Calculated properties

## amorphous SiO2 with 4.1 Si-CH3 per nm², surface Si atom (bonded to 2 O and C, and to O of the adsorbate; 1.8 Å below the adsorbate-free surface's top heavy atom) beside reacted atomic O (turned into CH3O (with CH3 from the slab, on Si)), coverage 0.69 per nm²
HSE06 ΔSCF on r2SCAN+rVV10 geometries results
remark: its lab check passed, but had no case like this; one small patch, and a learned potential made the glass; other products may be lower
core-level Si 2p3/2 binding energy (from the vacuum level of the adsorbate-free surface, calibrated to one measured line): 107.11 eV
core-level Si 2p3/2 binding-energy shift (relative to the substrate's own line): -0.99 eV